First-principles data

Within DFT (r2SCAN), Sc3VFe4 in R-3m (remark: doubtful) is found to have a volume of 15.8 Å³ per atom.